First-principles data

## LiYSe2 [R-3m]
DFT (r2SCAN) results
highest polar longitudinal optical phonon frequency: 313 1/cm